First-principles data

## hydroxylated (0001) surface of wurtzite ZnO with 5.6 bridging OH groups per nm², surface Zn atom (bonded to 3 O, and to N of the adsorbate; 1.1 Å below the adsorbate-free surface's top heavy atom; one of 2 alike) beside intact adsorbed Hf(NMe2)4, coverage 0.92 per nm²
PBEsol ΔSCF on r2SCAN+rVV10 geometries results
remark: its lab check passed, but had no case like this; the slab has an unscreened polarization field; the slab's own field lowers the top's lines by roughly 0.2 eV against the substrate's; a bond of the surface opens
ΔBE(Zn 2p3/2) vs. the substrate peak: 0.01 eV